Formula; System; Theory; Remark; Core-level Ti 2p3/2 binding-energy shift (relative to the substrate's own line) [eV]
clean anatase-TiO2(101) slab; "surface Ti atom (bonded to 5 O, and to N of the adsorbate; 0.7 Å below the adsorbate-free surface's top heavy atom) beside intact adsorbed N2H4, coverage 0.86 × 10¹⁴ cm⁻²"; HSE06 ΔSCF on r²SCAN+rVV10 geometries; "less sure, as electrons probably drifted into a level that the hole pulls down; less sure for a transition metal in a compound"; -0.17